DFT results

compound & functional & remark & result \\
\hline
S vacancy filled by CH$_{2}$ in a freestanding 2H-MoS$_{2}$ monolayer & hybrid DFT (HSE06) & a lower bound, as the guest's own compounds aren't counted; not checked against measurements & zero-charge formation energy under molybdenum-rich conditions, with carbon from graphite and hydrogen from H$_{2}$ gas 0.72 eV; zero-charge formation energy under sulfur-rich conditions, with carbon from graphite and hydrogen from H$_{2}$ gas 2.18 eV \\
V_S in free-standing monolayer 1T-HfS$_{2}$ & rev-vdW-DF2 & depends on the cell's size; not checked against measurements & formation energy of the neutral defect relative to α-S 3.30 eV; defect formation energy in the neutral charge state, Hf-rich limit 0.94 eV; defect formation energy in the neutral charge state, S-rich limit 3.30 eV \\
opposite-side S divacancy in free-standing 1T-phase monolayer PtS$_{2}$ & hybrid DFT (HSE06) & a hybrid suits the metal reservoir poorly; not checked against measurements & formation energy of the neutral defect relative to α-S 4.47 eV; defect formation energy in the neutral charge state, Pt-rich limit 3.03 eV; defect formation energy in the neutral charge state, S-rich limit 4.47 eV \\
Hf on Mo's site beside a vacancy of Se in free-standing monolayer 2H-MoSe2 & hybrid DFT (HSE06) & not checked against measurements & formation energy when neutral (from hcp Hf, bcc Mo and solid Se) 2.13 eV \\
Ti_W defect in a free-standing 2H-WSe$_{2}$ monolayer & rev-vdW-DF2 & not checked against measurements & formation energy for charge state q = 0, with μ_Ti from hexagonal close-packed Ti and μ_W from body-centered cubic W -0.66 eV \\
C on S's site in free-standing monolayer 1T-ZrS2 & rev-vdW-DF2 & the same atoms are lower as another defect; a lower bound, as the guest's own compounds aren't counted; not checked against measurements & formation energy of the neutral defect under Zr-rich conditions, with C from graphite 2.47 eV; formation energy of the neutral defect under S-rich conditions, with C from graphite 4.82 eV \\
Nb on W's site in free-standing monolayer WS2 (2H) under 2% biaxial compression & r2SCAN+rVV10 & depends on the cell's size; a carrier spreads over the cell; not checked against measurements & formation energy for q = 0, chemical potentials from bcc Nb and bcc W -0.44 eV \\
C on Sb's site in free-standing monolayer antimonene (buckled honeycomb) & r2SCAN+rVV10 & not checked against measurements & formation energy when neutral (from graphite and solid Sb) 3.42 eV; formation energy when neutral (with Sb from the monolayer itself and the rest from the elements) 3.61 eV \\
Se_Te defect in a free-standing 2H-MoTe$_{2}$ monolayer & hybrid DFT (HSE06) & not checked against measurements & E$_{f}$ (q = 0) vs. solid Se and solid Te -0.59 eV \\
Si_Ga in free-standing monolayer GaSe & rev-vdW-DF2 & a carrier spreads over the cell; its spin or shape changed in this method; a lower bound, as the guest's own compounds aren't counted; not checked against measurements & E$_{f}$ (q = 0, Ga-rich, μ_Si = μ(diamond-structure Si)) 1.73 eV; E$_{f}$ (q = 0, Se-rich, μ_Si = μ(diamond-structure Si)) 0.67 eV \\
Pt-site Cu in free-standing 1T-PtSe$_{2}$ single layer & rev-vdW-DF2 & a lower bound, as the guest's own compounds aren't counted; not checked against measurements & defect formation energy in the neutral charge state, Pt-rich limit, bulk fcc Cu as the Cu reservoir 1.77 eV; defect formation energy in the neutral charge state, Se-rich limit, bulk fcc Cu as the Cu reservoir 0.90 eV \\
substitutional Be on the B site (Be_B) in freestanding monolayer h-BN & hybrid DFT (HSE06) & depends on the cell's size; not checked against measurements & formation energy when neutral (from hcp Be and α-B) 3.97 eV \\
Ge_ads on free-standing monolayer puckered GeS & hybrid DFT (HSE06) & not checked against measurements & formation energy when neutral (from diamond-structure Ge) 1.62 eV; defect formation energy in the neutral charge state, Ge-rich limit 1.62 eV; defect formation energy in the neutral charge state, S-rich limit 2.07 eV \\
Be on Sn's site in free-standing monolayer 1T-SnS2 & rev-vdW-DF2 & not checked against measurements & formation energy when neutral (from hcp Be and α-Sn) 0.71 eV \\
P_Te defect in a free-standing 2H-WTe$_{2}$ monolayer & hybrid DFT (HSE06) & a lower bound, as the guest's own compounds aren't counted; not checked against measurements & neutral formation energy, W-rich, with P from black P 0.37 eV; neutral formation energy, Te-rich, with P from black P 0.56 eV \\
N on As's site in free-standing monolayer arsenene (buckled honeycomb) & hybrid DFT (HSE06) & not checked against measurements & E$_{form}$ (neutral, N$_{2}$(g) and As(s) reservoirs) 2.03 eV; formation energy when neutral (with As from the monolayer itself and the rest from the elements) 2.01 eV \\
intralayer W interstitial in free-standing monolayer Janus 2H-WSSe & rev-vdW-DF2 & the same atoms are lower as another defect; not checked against measurements & E^f[D^0] with bcc W as the W reservoir 5.67 eV \\
O on an outer site of N in free-standing monolayer MoSi2N4 & hybrid DFT (HSE06) & depends on the cell's size; not checked against measurements & formation energy when neutral (from O2 gas and N2 gas) 0.18 eV \\
H_Se in free-standing monolayer InSe & rev-vdW-DF2 & a lower bound, as the guest's own compounds aren't counted; not checked against measurements & E^f(q = 0) at the In-rich limit, H chemical potential set by gaseous H$_{2}$ 1.71 eV; E^f(q = 0) at the Se-rich limit, H chemical potential set by gaseous H$_{2}$ 2.60 eV \\
N on O's site in free-standing monolayer SnO & r2SCAN+rVV10 & not checked against measurements & formation energy when neutral (from N2 gas and O2 gas) 4.18 eV \\
Zr-site W in free-standing 1T-ZrSe$_{2}$ single layer & hybrid DFT (HSE06) & not checked against measurements & formation energy when neutral (from bcc W and hcp Zr) 4.44 eV \\
nitrogen occupying an interior sulfur site in suspended monolayer TiS$_{3}$ & r2SCAN+rVV10 & a lower bound, as the guest's own compounds aren't counted; not checked against measurements & E^f(q = 0) at the Ti-rich limit, N chemical potential set by gaseous N$_{2}$ 0.90 eV; E^f(q = 0) at the S-rich limit, N chemical potential set by gaseous N$_{2}$ 2.39 eV \\